Calculated properties

DFT-r2SCAN predicts that Br on the Se site (next to 1 Ta and 2 W) in a sheet of S2Se2TaW (1 out of 12) has a cell parameter a of 3.336 angstrom, a cell length b of 5.784 angstrom, a distance between the outermost atomic planes of 3.281 angstrom, an average nearest-neighbor distance at the 3-coordinate dopant site of 2.639 angstrom and a relative variation of the area per atom of -0.023 %.